DFT results

## In in place of one Si atom 2.5 Å below the Si-terminated tetragonal MoSi2(112) surface
BEEF-vdW on rescaled rev-vdW-DF2 geometries results
remark: the same calculation in rev-vdW-DF2 missed its lab check on pure metals
energy change on replacing one silicon atom with indium drawn from gaseous InH3 less 3/2 H2, the removed atom going to solid silicon: 0.66 eV
segregation energy relative to the equivalent site 4.4 Å below the surface (negative if this site is favored): 0.28 eV

## C substituting for one Ti atom at a depth of 4.7 Å in Si-terminated C54 TiSi2(111), carbon atom shifts off its nominal site on relaxing, crystal axes a < b < c
r2SCAN+rVV10 on rescaled rev-vdW-DF2 geometries results
remark: the same calculation in rev-vdW-DF2 missed its lab check on pure metals; the clean surface is partly reconstructed; metastable, as a structure with a displaced host atom lies lower
substitution energy of C for Ti (C referenced to gas-phase CH4 minus 2 H2, Ti to solid Ti): 6.61 eV